First-principles data

β-Si3N4(0001) with 6.0 NH2 and 6.0 NH per nm², band of the scissor of NH2 bonded to Hf (mixed with the scissor of NH2 bonded to Si; one mode per cell) at the reacting site before the step N-Hf(NH2)(NMe2)2* + NH3 → N-Hf(NH2)2(NMe2)* + HNMe2 (earlier: Hf(NMe2)4 binds at N-H and loses NMe2 as HNMe2, then NH3 replaces the grafted group's NMe2 with NH2, releasing HNMe2), 1.5 nm² cell by rev-vdW-DF2 (remark: not checked against measurements) => per-cell infrared absorption intensity for light polarized normal to the surface 4.4 km/mol
α-cristobalite SiO2(101) with 4.9 single silanols per nm², band of the rock of CH3 bonded to Si (the 3rd highest in wavenumber of 3 such; one mode per cell) at the reacting site before the step O-SiMe3* + MgCp2 → O-Mg(C5H5)* + Si(C5H5)Me3 (earlier: SiMe3(NMe2) binds at O-H and loses NMe2 as HNMe2), 1.6 nm² cell by rev-vdW-DF2 (remark: not checked against measurements; less sure, as it couples to atoms that were held) => per-cell infrared absorption intensity for light polarized normal to the surface 0.0 km/mol
Si(100)-(2×1) with the dangling bond of each dimer atom saturated by H, band of the rock of CH3 bonded to C (mixed with the C-C stretch of CH3 bonded to C; rock of CH3 bonded to N; the lower in wavenumber of 2 such; 3 modes per cell) at the reacting site after the step Si-H* + Hf(NEtMe)4 → Si-Hf(NEtMe)3* + HNEtMe, 1.2 nm² cell by GGA-PBEsol (remark: not checked against measurements; the product may have lower forms) => per-cell infrared absorption intensity for light polarized normal to the surface 0.7 km/mol
a-InGaZnO4 surface at a coverage of 6.9 OH/nm², band of the antisymmetric Mo-O stretch of O bonded to Ga and Mo (mixed with the Ga-O stretch of O bonded to Ga and Mo; one mode per cell) at the reacting site after the step O-H* + O-MoO2Cl* → (O)2MoO2* + HCl (earlier: MoO2Cl2 binds at O-H and loses Cl as HCl), 1.2 nm² cell by GGA-PBEsol (remark: not checked against measurements; one small patch, and a learned potential made the glass; the product may have lower forms; rough, from few k-points) => sum of the two in-plane components of the infrared intensity per cell 630 km/mol
OH-covered monoclinic HfO2(-111) (2.3 terminal OH nm⁻², 2.3 bridging OH nm⁻²), band of the C-H stretch of CH3 bonded to C (the higher in wavenumber of 2 such; one mode per cell) at the reacting site after the step O-H* + AlEt3 → O-AlEt2* + C2H6, 1.3 nm² cell by r²SCAN+rVV10 (remark: not checked against measurements; the product may have lower forms) => per-cell infrared absorption intensity for light polarized normal to the surface 17 km/mol
(2×2)-O/Ru(0001), 0.25 ML in hcp hollow sites, band of the rock of CH3 bonded to Al (mixed with the rock of CH3 bonded to Al and Ru; Al-C stretch of CH3 bonded to Al; the higher in wavenumber of 2 such; one mode per cell) at the reacting site after the step AlMe3 → AlMe2* + Me*, 1.0 nm² cell by GGA-PBEsol (remark: not checked against measurements; the product may have lower forms) => per-cell infrared absorption intensity for light polarized normal to the surface 44 km/mol
clean Ir(111) surface, band of the bend of IrH bonded to 9 Ir (the lower in wavenumber of 2 such; one mode per cell) at the reacting site after the step H2O → OH* + H* (H2O dissociates at a bond to H), 1.0 nm² cell by GGA-PBEsol (remark: not checked against measurements; the product may have lower forms) => per-cell infrared absorption intensity for light polarized normal to the surface 0.0 km/mol
hydroxylated α-Al2O3(0001) slab bearing 15.3 bridging OH per square nanometer of surface, band of the O-H stretch of OH bonded to two Al (the lower in wavenumber of 2 such; one mode per cell) at the reacting site before the step O-H* + Si(nPr)Cl3 → O-Si(nPr)Cl2* + HCl, 1.4 nm² cell by GGA-PBEsol (remark: not checked against measurements; rough, from few k-points) => sum of the two in-plane components of the infrared intensity per cell 27 km/mol